Simulation summary

RPBE predicts that TiWNiCu (P4mm) has an E<sub>form</sub> of 0.0 eV/atom.
SevenNet-l3i5+D3(BJ) (machine-learned potential) predicts that SbInSe<sub>2</sub>Te (R3m) has an E<sub>form</sub> of -0.3 eV/atom.
PBE predicts that WHfSi<sub>2</sub> (P-6m2) has an E<sub>form</sub> of -0.2 eV/atom.
r2SCAN gives CsInMo<sub>2</sub>O<sub>8</sub> (P-3m1) (remark: doubtful: it includes the strain energy of another functional's geometry) an E<sub>form</sub> of -2.2 eV/atom.
SevenNet-l3i5 (machine-learned potential) predicts that Ba<sub>3</sub>Ti<sub>2</sub>SnO<sub>9</sub> (P4/mmm) has an E<sub>form</sub> of -2.8 eV/atom.
r2SCAN+rVV10 predicts that NbWMo<sub>2</sub>Se<sub>8</sub> (P-6m2) has an E<sub>form</sub> of -0.8 eV/atom.
r2SCAN+D4 gives CdHg<sub>5</sub>S<sub>6</sub> (C2) (remark: doubtful: it includes the strain energy of another functional's geometry) an E<sub>form</sub> of -0.3 eV/atom.
MACE-MPA-0 (machine-learned potential) predicts that GaBi (R-3m) has an E<sub>form</sub> of 0.1 eV/atom.
PBE gives Sr2IrO2S2 (Imm2) an E<sub>form</sub> of -1.4 eV/atom.
PBE gives ordered Ga<sub>0.5</sub>Al<sub>0.5</sub>As<sub>0.5</sub>Sb<sub>0.5</sub> (R3m) an E<sub>form</sub> of -0.2 eV/atom.
SevenNet-l3i5+D3(BJ) (machine-learned potential) gives HfSiC<sub>2</sub> (R3m) an E<sub>form</sub> of -0.1 eV/atom.
In experiments on LiNbO3 (hexagonal, R3c), the formation enthalpy is -1365.2 kJ/mol (298 K). PBEsol gives LiNbO<sub>3</sub> (C2/m) an E<sub>form</sub> of -2.6 eV/atom.